DFT results

Compound & Symmetry & Functional & Atomic volume [A^3/atom] \\
\hline
tetragonal Ti7HfO16 & P-42m & DFT-r2SCAN & 11.7 \\
cubic LiRb3Si4 & P2_13 & r2SCAN+rVV10 & 31.8 \\
trigonal V7TaTi6S26 & P-3 & DFT-r2SCAN & 19.0 \\
tetragonal GeSi2P3 & P4/m & DFT-r2SCAN & 26.0 \\
cubic Pd4Mg & P2_13 & DFT-r2SCAN & 15.2 \\
monoclinic TaRuO4 & C2/m & DFT-r2SCAN & 11.2 \\
Tl2Ag2GeS4 & C222 & DFT-r2SCAN & 27.5 \\
SrIF & P4/nmm & r2SCAN+rVV10 & 26.4 \\